DFT results

[HSE06] Sr3Cu2Fe2O5S2 in I4/mmm: calculated direct gap E_g^dir = 2.32 eV
[r2SCAN+rVV10] Sr3Pr2UP6 in C2/m (remark: 4f levels left out): calculated direct gap E_g^dir = 0.72 eV, calculated electronic band gap E_g with SOC included = 0.61 eV, calculated smallest direct gap including spin–orbit coupling (SOC) = 0.61 eV
[GW (G0W0 from r2SCAN)] Ba2(CN2)F2 in P-3m1: calculated direct gap E_g^dir = 5.97 eV, renormalisation factor Z at the valence-band maximum = 0.80, quasiparticle weight at the conduction band minimum = 0.87, calculated electronic band gap E_g with SOC included = 5.88 eV, calculated smallest direct gap including spin–orbit coupling (SOC) = 5.95 eV
[HSE06] Ba2TbNbO6 in I4/m (remark: 4f levels left out): calculated direct gap E_g^dir = 4.60 eV
[HSE06] Na2UTaO6 in P4mm: calculated direct gap E_g^dir = 3.80 eV
[HSE06] C14H24N6Rb2 in P-1: calculated direct gap E_g^dir = 1.37 eV, calculated electronic band gap E_g with SOC included = 1.36 eV
[HSE06] Cs2RbAu3Bi2 in R-3m: calculated direct gap E_g^dir = 1.85 eV, calculated electronic band gap E_g with SOC included = 1.31 eV, calculated smallest direct gap including spin–orbit coupling (SOC) = 1.80 eV
[r2SCAN+U] Cu3Ti2Nb2O12 in C2/m: calculated direct gap E_g^dir = 1.88 eV
[HSE06] Li5NpSe5 in C2/m: calculated direct gap E_g^dir = 0.96 eV
[r2SCAN+rVV10] Ba4TiBi4 in P-43n: calculated direct gap E_g^dir = 1.09 eV, calculated electronic band gap E_g with SOC included = 0.72 eV
[HSE06] Mn2Cl3F in C2/m: calculated direct gap E_g^dir = 4.94 eV
[HSE06] CsPuGeS3 in P21/m: calculated direct gap E_g^dir = 1.46 eV